According to r²SCAN+rVV10, Ca16Bi31SbO64 in Cm has an energy of formation of -1.90 eV per atom.
At the PBEsol level, the (010) facet of AlGa2N3 in Imm2 shows an ionization potential of 5.96 eV.
At the r²SCAN level, La3ScO6 in Ia-3 shows a density of 5.57 g/cm³ and a cohesive energy of 6.93 eV/atom.
According to r²SCAN, the (121) surface of HoZr3Ir2 in Pmc21 has a surface energy of 1.72 J/m².
At the r²SCAN level, Al9Co4Mn5 in C2/m (no spin) shows a volume of 11.8 Å³ per atom.
According to r²SCAN, the (111) facet of Ru2Ta in Pnma has a surface energy of 2.96 J/m².
At the r²SCAN level, Bi8Sb7PO32 in P-1 shows a net moment of 0.00 μB per atom.
According to PBEsol, Ti8Si in C2/m has a shear modulus of 63 GPa and a Young's modulus of 163 GPa.
According to r²SCAN+rVV10, Au2O7Se2 in Pba2 has a net moment of 0.00 μB per atom.
At the the study of adsorption in HSE06+D4 (starting from r²SCAN's structures) level, the (001) surface of LaMgNi2 in Pmma shows an adsorption energy of H by HSE06+D4 of -0.88 eV, an adsorption energy of S by HSE06+D4 of -2.98 eV and an adsorption energy of H less that of S by HSE06+D4 of 2.10 eV.
According to RPBE, the (010) facet of GaFe4Mn in P-1 has an adsorption energy of O by RPBE of -0.579 eV.
At the r²SCAN level, Nb3Si in I-4 shows a bulk modulus of 185 GPa.